Computed values

crystal	space group	case	method	remark	relaxation volume ΔV_rel of the +3 charge state, Fermi energy at the valence band edge [Å^3]	relaxation volume for q = +3, EF at the CBM [Å^3]	strain derivative of the defect formation energy, dE_f/dε, for biaxial tension in the (001) plane, q = +3, EF at the VBM [meV/%]	strain derivative of the defect formation energy under uniaxial tension along [100], charge state +3, Fermi level at the VBM [meV/%]
wurtzite GaN	P63mc	F on N's site next to Sn on Ga's site, in its lowest form at each charge	r²SCAN	the pair may not be bound; not checked against measurements	15.5	32.6	-428	-144